Hf/C co-substituted wurtzite AlN (2.08% of cation sites Hf, 2.08% of anion sites C) (stress-free, one quasi-random Al47HfCN47 cell) was studied in LDA (remark: not checked against measurements), where its a lattice parameter equals 3.106 angstrom and its c-axis lattice parameter equals 4.936 angstrom.
Within HSE06 + Boltzmann transport with a constant mean free path, hexagonal CsK2 in No. 194 (r2SCAN structure) (remark: not checked against measurements) is found to have a three-axis average of the transverse orbital MR at a field-mean free path product of 100 T nm of 6.0 %, a three-axis average of the transverse orbital MR at a field-mean free path product of 1000 T nm of 110 %, a longitudinal orbital magnetoresistance Δρ/ρ at Bℓ = 100 T nm, averaged over three axes of 3.0 % and a longitudinal orbital magnetoresistance Δρ/ρ at Bℓ = 1000 T nm, averaged over three axes of 38 %.
Within HSE06+D3(BJ), an extra hydrogen atom in an interstitial position near the boundary between HfO2 (amorphous) and MoS2 (monolayer) (4.3 Å into the amorphous HfO2 from interface 1, bonded to 1 Hf + 1 O at charge +1, bonded to 2 Hf at charge -1) (remark: one site in one model) is found to have a total spin magnetization in charge state +1 of 0.00 Bohr magnetons, a distance from the H atom to its nearest bonded neighbor, O, in the +1 charge state of 1.013 angstrom and a q_IAO(H), charge state +1 of 0.36 e.
The reaction O-[C3H7Cl2Si]* + MoCl5 → O-MoCl4* + [C3H7Cl2Si]Cl at a full inhibitor layer of trichloro(propyl)silane (bound by Si(nPr)Cl3 + H* → SiC3H7Cl2* + HCl; 2.7 per nm²) on amorphous Al2O3 film surface with an areal OH density of 7.2/nm² (1.11 nm² cell, gas at 10 Pa) was studied in transition-state theory on HSE06-D3(BJ)//r²SCAN+rVV10 (remark: not checked against measurements; one patch of a glass that a learned potential made; the slab has a lower form; with estimated vibrations), where its log10 of the site-normalised net rate (s⁻¹) at 250 °C, parallel reactions not considered equals -8.6, its log10 of the site-normalised net rate (s⁻¹) at 400 °C, parallel reactions not considered equals -7.2 and its log10 of the site-normalised net rate (s⁻¹) at 550 °C, parallel reactions not considered equals -6.2.
Cl on O's site in amorphous In-Ga oxide (In:Ga = 1:2) (at an O site originally bonded to Ga at 1.84 Å, Ga at 1.88 Å, In at 2.17 Å, Fermi level at the conduction band minimum, against ½Cl2 and ½O2) was studied in HISS (remark: a learned potential made the glass; not checked against measurements; one site in one model), where its E_f (q = +1) equals 2.65 eV.
A Si atom (in C3H9Si; bonded to 3 C, and to O of the surface) of the adsorbed product of the step O-H* + SiMe3(NMe2) → O-SiMe3* + HNMe2 on silicon (100) surface (2×1) whose dimers each carry one hydrogen atom and one OH group, with all the groups on the same side of the row (coverage 0.85 per nm²) was studied in PBEsol ΔSCF on r²SCAN+rVV10 geometries (remark: not checked against measurements; the product may have lower forms), where its Si 2p3/2 core-level shift relative to Si bonded to N and 3 C in gas-phase SiMe3(NMe2) equals -0.56 eV.
Within r²SCAN+rVV10 with HSE06 band edges, Ga on the Cd site in wurtzite CdS in No. 186 (remark: this method missed its lab check) is found to have a most positive stable charge state of 1 e and a lowest stable charge state of 0.00 e.
Within rev-vdW-DF2, the reaction AlHCl* → AlCl* + H* on Al-terminated γ-TiAl(110) (remark: this method missed its lab check; no saddle was found on the path) is found to have a maximum energy along the proposed reaction path, relative to the adsorbed reactant of 0.06 eV.
the gas-phase reaction MoO2Cl2(SMe2) → MoO2Cl2 + Me2S was studied in PBE0-D3(BJ) (remark: this method missed its lab check), where its bond dissociation enthalpy at 298 K equals 59.8 kJ mol⁻¹ and its reaction entropy ΔSr (298 K, 1 bar) equals 162 J/(mol K).
Within r²SCAN+rVV10, the reaction Si-O + H2 → Si-H + H-O of one molecule with one Si-O bond in borophosphosilicate glass with three B and two P to 14 Si (modelled as Si28B6P4O75) (at one 1.62 Å bond picked as typical, with the attacked Si bonded to 4 O, and the leaving O to 2 Si at an angle of 143° to the bond, at the transition state) (remark: the glass is a bond-switching model; a higher saddle may lie on the way) is found to have a Bader atomic charge Q of the attacked silicon centre of 3.21 e, a partial charge (Bader) on the leaving O of -1.54 e, a QTAIM charge of the molecule's attacking H atom of -0.62 e and a Bader effective charge of the H atom that undergoes transfer of 0.60 e.
An inhibitor layer of benzaldehyde (bound by benzaldehyde + H* → C7H7O*) on amorphous SiO2 film surface with an areal OH density of 4.1/nm² (1.45 nm² cell) was studied in r²SCAN+rVV10 (remark: this method missed its lab check on layers' densities and losses; one patch of a glass that a learned potential made; the slab has a lower form; this layer may not form), where its stepwise reaction energy per added molecule for a coverage increase from 0 to 0.7 molecules/nm² equals -0.96 eV, its stepwise reaction energy per added molecule for a coverage increase from 0.7 to 1.4 molecules/nm² equals -0.49 eV, its stepwise reaction energy per added molecule for a coverage increase from 1.4 to 2.1 molecules/nm² equals -0.51 eV, its stepwise reaction energy per added molecule for a coverage increase from 2.1 to 2.8 molecules/nm² equals -0.68 eV, its stepwise reaction energy per added molecule for a coverage increase from 2.8 to 3.4 molecules/nm² equals -0.49 eV and its stepwise reaction energy per added molecule for a coverage increase from 3.4 to 4.1 molecules/nm² equals 0.49 eV.
Within rev-vdW-DF2, Al(CH3)2Cl2 adsorbed on Al/Co-terminated CoAl(110) (remark: a bond is so stretched that an adsorbate may be little more than its pieces; a pose with a barely broken bond is lower; some starts fell apart, so it may be short-lived) is found to have a net Bader charge of the adsorbate of -0.83 e, a change in work function due to adsorption of one adsorbate per 0.91 nm² of -0.14 eV and a largest harmonic frequency of the adsorbed species of 2990 cm-1.
Within HSE06 on r²SCAN geometries, an O atom (bonded to 3 Ga; 3.76 Å from the defect) at an O vacancy holding one H (charge +1; as H on metal; the missing O was bonded to 4 Ga; nearest metals Ga at 1.8 Å, Ga at 2.1 Å, Ga at 2.2 Å, Ga at 2.3 Å and Ga at 3.4 Å) in amorphous Ga2O3 (remark: such values missed their lab check; a learned potential made the glass) is found to have a ¹⁷O NMR quadrupolar coupling parameter C_Q of 5.86 MHz.
An O vacancy holding one H (charge 0; as H on metal; the missing O was bonded to 2 In and 2 Zn; nearest metals In at 1.9 Å, Zn at 2.0 Å, Zn at 2.2 Å, In at 2.7 Å and Zn at 3.5 Å) in amorphous phase of In-Ga-Zn-O with 1:1:2 cation stoichiometry was studied in LAK on r²SCAN geometries (remark: not checked against measurements; a learned potential made the glass; this form is never the stable one in HSE06), where its standard deviation σ of the entire In, Ga and H hyperfine pattern in ESR equals 626.2 mT, its standard deviation of the full EPR spectrum due to In, Ga and H hyperfine splittings excluding the largest-contributing nucleus equals 24.0 mT and its spin participation ratio (as a fraction of a cell of about 160 atoms) equals 0.028.
the reaction Ir(NO)(g) + e⁻ → Ir(g) + NO⁺(g) + 2e⁻ was studied in B2GP-PLYP-D3(BJ)//ωB97X-D3(BJ) (remark: not checked against measurements; includes a large, rough spin-orbit shift), where its thermochemical reaction threshold ΔE(0 K) equals 12.74 eV.
the gas-phase dissociative ionization e⁻ + Mo(MeCp)(NO) → Mo(MeCp) + NO⁺ + 2 e⁻ was studied in ωB97M-V//ωB97X-D3(BJ) (remark: not checked against measurements; a ground state's spin is unsure), where its thermochemical reaction threshold ΔE(0 K) equals 12.57 eV.
Within r²SCAN+rVV10, the reaction Zr(C2H5)2* + F* + C2H6(g) → Zr(C2H5)3* + HF(g) at a top Zr atom (originally bonded to already come out onto the surface, 6.4 Å from its site, and has 6 F) on fluorinated m-ZrO2(-111), F areal density 18.0 × 10¹⁴ cm⁻² (in a rebuilt form of the surface, 1.33 nm² cell) (remark: not checked against measurements; includes a rearrangement of the surface; the surface has many rebuilt forms, and lower ones may exist; the surface is metastable, as it has a lower form) is found to have a reaction energy of ligand uptake of 2.90 eV.
single W atom on suspended pristine single-layer 1H-WSe2, 2% biaxial tension applied was studied in rev-vdW-DF2 on r²SCAN+rVV10 geometries (remark: not checked against measurements; the top is a crossing of two electronic states; a trap on the path costs more to leave; assumes that the spin changes freely), where its permeation barrier across the sheet, referenced to the landing site equals 0.13 eV.
interstitial H in a-InGaZnO4 at a reduced density of 5.53 g/cm³ (mean over samples) was studied in HISS + transition-state theory with r²SCAN prefactors (remark: a learned potential made the glass; the activation energy is too high, to judge by measurements), where its trap-limited defect diffusivity at 100 °C as log10(D in cm²/s), EF at the CBM, trapping in charge state -1 equals -20.4, its trap-limited defect diffusivity at 200 °C as log10(D in cm²/s), EF at the CBM, trapping in charge state -1 equals -16.4, its trap-limited defect diffusivity at 300 °C as log10(D in cm²/s), EF at the CBM, trapping in charge state -1 equals -13.8 and its trap-limited defect diffusivity at 400 °C as log10(D in cm²/s), EF at the CBM, trapping in charge state -1 equals -12.0.
An In atom (neighbours O at 2.06, 2.17, 2.22, 2.24 and 2.40 Å; H at 1.80 Å; nearest metal Ga at 3.20 Å; 1.8 Å from the defect) at an O vacancy holding one H (charge +1; as H on metal; the missing O was bonded to 2 In and 2 Ga; nearest metals In at 2.0 Å, Ga at 2.3 Å, In at 2.3 Å, Ga at 2.4 Å and In at 2.9 Å) in amorphous phase of In-Ga-Zn-O with 3:2:1 cation stoichiometry was studied in HSE06 ΔSCF on r²SCAN geometries (remark: not checked against measurements; a learned potential made the glass; without the cell's charged background, about 0.2 eV higher per unit of positive charge), where its core-electron binding energy shift ΔCEBE of In 3d from the In mean in the defect-free film equals -0.03 eV.
Within PBEsol on HSE06 geometries, an O vacancy (charge 0; 1.2 Å into the amorphous Al2O3 from the interface; nearest its centre are Al at 1.6 Å, Al at 1.8 Å and Al at 2.1 Å) in a stack of amorphous Al2O3 film on amorphous SiO2 (remark: atoms' shifts narrowly missed their lab check; one small model of the interface) is found to have a defect-induced Si 2p BE shift in the initial-state approximation (one atom, 3.1 Å from the defect center) of -0.12 eV, a defect-induced O 1s BE shift in the initial-state approximation (one atom, 3.2 Å from the defect center) of -0.29 eV, a defect-induced O 1s BE shift in the initial-state approximation (one atom, 3.3 Å from the defect center) of -0.12 eV, a defect-induced Al 2p BE shift in the initial-state approximation (one atom, 3.4 Å from the defect center) of 0.03 eV and a defect-induced O 1s BE shift in the initial-state approximation (one atom, 3.4 Å from the defect center) of -0.04 eV.
N on O's site in MgO in Fm-3m (charge +1, spin 1, about D3d symmetry, nucleus: O with 6 Mg at 2.08 to 2.11 Å, 2.98 Å from the atom with the most spin, mean of 6 alike) was studied in PBEsol on HSE06 geometries, where its ¹⁷O isotropic hyperfine coupling constant equals 0.39 MHz, its ¹⁷O anisotropic hfi parameter (A∥ − a)/2 equals -1.77 MHz, its CQ(¹⁷O) equals 0.25 MHz and its site spin magnetisation (Voronoi-cell integration) equals 0.018 electrons.
Within r²SCAN+rVV10, an isolated slab with 8 metal-atom layers built from bulk P21/c HfO2 in the (011) orientation (with 3 HF taken up on each face per 37 Å² cell) (remark: not checked against measurements) is found to have an effective co-ordination number of cation layer 1, counting inwards from each face and averaging the two of 6.5, an effective co-ordination number of cation layer 2, counting inwards from each face and averaging the two of 6.5, an effective co-ordination number of cation layer 3, counting inwards from each face and averaging the two of 6.7 and an effective co-ordination number of cation layer 4, counting inwards from each face and averaging the two of 6.7.
the gas-phase dissociation SiH3(OPh)⁺ → SiH3 + OPh⁺ was studied in ωB97M-V//ωB97X-D3(BJ) (remark: not checked against measurements), where its E_diss at 0 K equals 4.31 eV.
Within rev-vdW-DF2, CH3NHCCH2 adsorbed on Co/Si-terminated CoSi(100) (remark: this method missed its lab check) is found to have an E_f [CH4(g)/NH3(g)/H2(g) reference] of 2.50 eV.
Within B3LYP-D4/C-PCM, the third transition state in the aqueous cleavage of the Si-O bond of Si(OH)3-OSi(OH)3 (a cluster model of SiO2) by HF with H3PO4 (3 further explicit waters, etchant at 1 mol/L, its parts already together, associative path; at this point: Si-O breaks) is found to have a d(Si–O) for the bond to the leaving group of 2.273 angstrom and an imaginary frequency magnitude of 126 cm-1.
W_6 cluster adsorbed on a freestanding MoS2 monolayer with a top-side S vacancy concentration of 1/16 (lowest form found, unreacted with the surface) was studied in PBEsol (remark: the same calculation in r2SCAN+rVV10 missed its lab check; each separated part has a vacancy of its own; rests on an intact structure that is metastable against reacting with the surface), where its binding energy of one atom to the rest of the adsorbed cluster, relative to an isolated adatom (positive if bound) equals 1.14 eV, its dissociation energy into adsorbed 4-atom and 2-atom clusters equals 2.33 eV and its dissociation energy into adsorbed 3-atom and 3-atom clusters equals 2.85 eV.
A surface N atom (bonded to H and Si, and to C of the adsorbate; 0.4 Å below the adsorbate-free surface's top heavy atom) beside reacted butanal (inserted into a surface Si-N bond) on amorphous Si3N4 with 4.3 NH2 and 4.3 NH per nm² (coverage 0.86 per nm²) was studied in PBEsol ΔSCF on r²SCAN+rVV10 geometries (remark: its lab check passed, but had no case like this; one small patch, and a learned potential made the glass; the surface is metastable, as it has a lower form; other products may be lower), where its N 1s binding energy (referenced to the vacuum level of the adsorbate-free surface, calibrated to one measured line) equals 402.14 eV and its N 1s core-level shift with respect to the substrate line equals 0.98 eV.
gaseous MoCl2(NCMe) (name: (acetonitrile)dichloromolybdenum) was studied in PBE0-D3(BJ)//ωB97X-D3(BJ) (remark: the singlet is spin-contaminated, so the true gap is probably about twice this), where its Eel(S = 0) − Eel(S = 1) equals 0.31 eV.
H2O2* on Cu(111) was studied in optB88-vdW//rev-vdW-DF2 (remark: the same calculation in rev-vdW-DF2 missed its lab check), where its surface binding energy of the adsorbate, Eb (negative if bound) equals -0.42 eV and its ΔEf [H2O(g)/H2(g) reference] equals 2.98 eV.
An O atom (bonded to 2 Hf at 2.02 to 2.07 Å and 1 Zr at 2.14 Å; 3.5 Å into the orthorhombic Hf0.5Zr0.5O2 from the electrode's outer plane that the polarization points away from) in a stack of orthorhombic Hf0.5Zr0.5O2 between TiN(111) electrodes was studied in r²SCAN (remark: one small model of the interface; the stack's own moments are left out), where its Bader charge on O in the ground state equals -1.35 e and its electron gain on the core-hole atom in bands within about 1 eV of the Fermi level equals 0.00.
Within LDA, polar orthorhombic (Pca21) Hf0.5Zr0.5O2 with Sc on 6.25% of the cation sites and compensating vacancies on 1.56% of the O sites ((001) film at +1% biaxial strain, one quasi-random Hf15Zr15Sc2O63 cell, lowest unconstrained path found for polarization reversal in 32 formula units) (remark: not checked against measurements; the path passes a structure below both polar states) is found to have a ferroelectric switching energy barrier of 30.7 meV per formula unit.